Calculated properties

O-vacancy defect near the SiO$_{2}$/Si(001) interface, structure 3, 0.9 Å into the Si from interface 1, total charge 0, reaction: Si-Si + H2O → Si-OH + H-Si by HSE06 + transition-state theory with a kT/h prefactor (remark: one path at one site in one model; the bonds that change differ from those named; the reactants have a lower arrangement; not checked against measurements) -> base-10 logarithm of the zero-point-corrected forward rate in s⁻¹ at 125 °C 9.6, base-10 logarithm of the zero-point-corrected forward rate in s⁻¹ at 400 °C 11.2
a Si dangling bond (backed by one Ge, one O and one Si) near the interface of SiO2 on Si0.5Ge0.5(001) strained to Si, 0.7 Å into the Si0.5Ge0.5 from interface 2, total charge 0, reaction: Si-H + HF → Si-F + H2 by HISS + transition-state theory with a kT/h prefactor (remark: one path at one site in one model; not checked against measurements) -> base-10 logarithm of the zero-point-corrected forward rate in s⁻¹ at 125 °C -3.7, base-10 logarithm of the zero-point-corrected forward rate in s⁻¹ at 400 °C 3.3
an O vacancy near the interface of nitrided SiO2 on the polar faces of 4H-SiC, 0.6 Å into the amorphous SiO2 from interface 2, the C face, (000-1), of 4H-SiC against nitrided SiO2, total charge 0, reaction: Si-C + H2 → Si-H + H-C by r2SCAN+rVV10 + transition-state theory with a kT/h prefactor (remark: one path at one site in one model; may include a change elsewhere in the stack; the reactants have a lower arrangement; not checked against measurements) -> base-10 logarithm of the zero-point-corrected forward rate in s⁻¹ at 125 °C -12.3, base-10 logarithm of the zero-point-corrected forward rate in s⁻¹ at 400 °C -1.8